crystal	system	theory	remark	result
interstitial H near the interface of amorphous HfO2 on monolayer MoS2	5.4 Å into the amorphous HfO2 from interface 2, bonded to 1 O at charge +1, bonded to 3 Hf at charge -1	r²SCAN+rVV10	one site in one model; one charge is only metastable; the same calculation in HSE06 missed its lab check	transition level above valence band of monolayer MoS2 (+1/-1) 2.64 eV
an S vacancy near the interface of amorphous SiO2 on monolayer MoS2	1.5 Å into the monolayer MoS2 from interface 2, at a site bonded to 3 Mo	HSE06+D3(BJ)	one site in one model; one charge is only metastable; a nearby site is lower; the defect moves or rebonds away from this site; not converged with the cell's size; a broken-symmetry spin state; this method missed its lab check	transition level above valence band of monolayer MoS2 (-1/-2) 2.27 eV; transition level below conduction band of monolayer MoS2 (-1/-2) -0.15 eV; transition level above valence band of amorphous SiO2 (-1/-2) 5.05 eV; transition level below conduction band of amorphous SiO2 (-1/-2) 2.43 eV
twofold-coordinated O with a dangling bond (bonded to two Al) near the a-Al₂O₃/monolayer-MoS₂ interface	z = 1.7 Å into amorphous Al₂O₃, with z = 0 at interface 1	HSE06+D3(BJ)	one site in one model; the glass itself may hold the carrier; this method missed its lab check	transition level above valence band of monolayer MoS2 (0/-1) 0.14 eV
interstitial H near the interface of h-BN on monolayer MoS2	3.6 Å into the h-BN from interface 2, bonded to 1 N at charge +1, bonded to 2 B at charge -1	HISS	one site in one model; a metastable level in HSE06; not converged with the cell's size; the same calculation in HSE06 missed its lab check	transition level above valence band of monolayer MoS2 (0/-1) 2.13 eV